Simulation summary

r2SCAN run on interstitial Ta atom in organosilicate glass (SiCOH) with 25% CH2 bridges, charge 0, mean over cells' lowest sites (remark: this method missed its lab check; the glass is a bond-switching model) finished: nearest-neighbor distance of Ta = 1.81 Å
r2SCAN run on CSi [F-43m], substitutional Ta on the Si site at the C-core 90° Shockley partial, Burgers vector 1/6⟨112⟩, line along ⟨110⟩, glide plane (111), core structure: glide set, with the double-period reconstruction, one defect per 12.3 Å of line finished: d_min(Ta–X) in bulk, X = any neighboring atom, charge state +1 = 2.02 Å, Löwdin charge of Ta in the bulk, charge state +1 = 1.25 e
r2SCAN run on Si [Fd-3m], Ta_i at the core of the undissociated 60° dislocation, Burgers vector 1/2⟨110⟩, line along ⟨110⟩, glide plane (111), core structure: glide set, with a 5/7 ring and its core atoms paired along the line, one defect per 15.4 Å of line finished: d_min(Ta–X) in bulk, X = any neighboring atom, charge state 0 = 2.45 Å, Löwdin charge of Ta in the bulk, charge state 0 = 0.03 e, local magnetic moment of Ta in the bulk host, charge state 0 (Hirshfeld partitioning) = 0.33 Bohr magnetons, ΔV_rel (bulk, q = 0) = 6.5 Å3